Calculated properties

formula & symmetry & case & functional & remark & result \\
\hline
PuSi(001) slab & Pnma & 11.2 Å slab & PBEsol & - & density of states within about 0.2 eV of the Fermi level 3.235 states/eV per atom; spin polarisation near the Fermi level 87.46 % \\
Hf3SiC & Cmcm & (110) surface, 6.5 Å film & r2SCAN & - & density of states within about 0.2 eV of the Fermi level 0.599 states/eV per atom \\
Hf$_{4}$SiP(101) slab & P4/mcc & 10.1 Å slab & HSE06 & - & density of states within about 0.2 eV of the Fermi level 0.404 states/eV per atom \\
La$_{3}$RuIn & - & (10$\bar{1}$0)-oriented film, slab thickness of about 13 Å, indexed in the ordered cell, La atoms nearest the surface replaced with Sc & BLYP & - & density of states within about 0.2 eV of the Fermi level 0.855 states/eV per atom \\
Y$_{2}$PdGa(110) slab & Fm$\bar{3}$m & 12.4 Å slab & r2SCAN+D3(BJ)-ATM & - & density of states within about 0.2 eV of the Fermi level 0.719 states/eV per atom \\
CaLa$_{2}$Te$_{3}$(10$\bar{1}$0) slab & P$\bar{3}$m1 & 11.7 Å slab & LDA & - & density of states within about 0.2 eV of the Fermi level 0.826 states/eV per atom \\
Y$_{2}$GeAs(001) slab & Cmcm & 7.9 Å slab & PBEsol & - & density of states within about 0.2 eV of the Fermi level 0.599 states/eV per atom \\
Nb$_{2}$Co & - & (101)-oriented film, roughly 10 Å in thickness, outermost Co sites occupied by Mn & PBEsol & - & density of states within about 0.2 eV of the Fermi level 1.287 states/eV per atom \\
MgScNi & P4/mmm & - & vdW-DF2 & - & density of states within about 0.2 eV of the Fermi level 0.746 states/eV per atom \\
Ti$_{6}$CN$_{3}$(100) slab & P2$_{1}$/m & 8.0 Å slab & rVV10 & - & density of states within about 0.2 eV of the Fermi level 0.546 states/eV per atom \\
Ca$_{2}$Ir$_{2}$In & - & (100)-oriented film, slab thickness of about 10 Å, indexed in the ordered cell, Ca atoms nearest the surface replaced with Ba & HSE06 & - & density of states within about 0.2 eV of the Fermi level 0.383 states/eV per atom \\
TaPt$_{2}$Si$_{3}$ & - & (010)-oriented film, thickness: approx. 9 Å, indexing: ordered cell & r2SCAN & - & density of states within about 0.2 eV of the Fermi level 0.377 states/eV per atom \\
Mg$_{2}$YNi & - & (001)-oriented film, slab thickness of about 12 Å, indexed in the ordered cell, Mg atoms nearest the surface replaced with Cd & r2SCAN & - & density of states within about 0.2 eV of the Fermi level 0.539 states/eV per atom \\
La$_{5}$P$_{4}$S & I4/mmm & - & r2SCAN+SOC & - & density of states within about 0.2 eV of the Fermi level 0.215 states/eV per atom \\
FeCo$_{2}$B(010) slab & Pnma & 6.5 Å slab & PBEsol & - & density of states within about 0.2 eV of the Fermi level 0.974 states/eV per atom; spin polarisation near the Fermi level -56.40 %; largest spin moment on one atom 2.297 μB \\
HoAu$_{2}$(001) slab & I4/mmm & 4.5 Å slab & WC & doubtful & density of states within about 0.2 eV of the Fermi level 6.469 states/eV per atom \\
V$_{3}$AsN(110) slab & Cmcm & 11.7 Å slab & vdW-DF3-opt1 & doubtful: the cells may differ in a second way, such as a distortion that only some of them made, so their differences needn't come from the stated change & density of states within about 0.2 eV of the Fermi level 0.757 states/eV per atom \\
RuCuAl$_{2}$(110) slab & Fm$\bar{3}$m & 4.2 Å slab & BEEF-vdW & - & density of states within about 0.2 eV of the Fermi level 0.552 states/eV per atom \\
Ta$_{3}$Ru$_{4}$Al(11$\bar{2}$0) slab & R$\bar{3}$m & 4.4 Å slab & r2SCAN & - & density of states within about 0.2 eV of the Fermi level 0.630 states/eV per atom \\
Sc3CuO & Cmcm & - & HSE06 & - & density of states within about 0.2 eV of the Fermi level 0.647 states/eV per atom \\
CrRu$_{3}$ & P6$_{3}$/mmc & - & LDA & - & density of states within about 0.2 eV of the Fermi level 1.050 states/eV per atom \\
Sc$_{4}$RhNi$_{2}$ & R$\bar{3}$m & - & TASK & - & density of states within about 0.2 eV of the Fermi level 0.463 states/eV per atom \\
Hf$_{4}$ZrC$_{2}$N$_{3}$(110) slab & C2/m & 9.1 Å slab & TM & - & density of states within about 0.2 eV of the Fermi level 0.359 states/eV per atom \\
ScNb$_{2}$Si$_{2}$(100) slab & P4/mbm & 13.7 Å slab & r2SCAN & - & density of states within about 0.2 eV of the Fermi level 0.679 states/eV per atom \\
Au$_{4}$Cu$_{4}$Ge(001) slab & I4/mmm & 3.8 Å slab & r2SCAN & doubtful & density of states within about 0.2 eV of the Fermi level 0.441 states/eV per atom \\
Rh2MoO6 & P42/mnm & (001) surface, 13.5 Å film & LDA & - & density of states within about 0.2 eV of the Fermi level 0.606 states/eV per atom \\
CaPtGe & P21/c & (001) surface, 13.9 Å film & HISS & - & density of states within about 0.2 eV of the Fermi level 0.385 states/eV per atom \\
YScCu$_{2}$Ga$_{2}$(11$\bar{2}$0) slab & P$\bar{3}$m1 & 8.5 Å slab & HSE06 & - & density of states within about 0.2 eV of the Fermi level 0.394 states/eV per atom \\
TaV$_{5}$W$_{4}$(101) slab & P4/mmm & 9.0 Å slab & r2SCAN & - & density of states within about 0.2 eV of the Fermi level 0.951 states/eV per atom \\
Zr3TaS8 & R-3m & sheet, 2 layers & rVV10 & - & density of states within about 0.2 eV of the Fermi level 0.376 states/eV per atom \\
Sc4InGaN2 & P-6m2 & - & LDA & - & density of states within about 0.2 eV of the Fermi level 0.534 states/eV per atom \\
Pt$_{2}$Cu$_{3}$ & P4$_{2}$/m & - & WC & - & density of states within about 0.2 eV of the Fermi level 0.581 states/eV per atom \\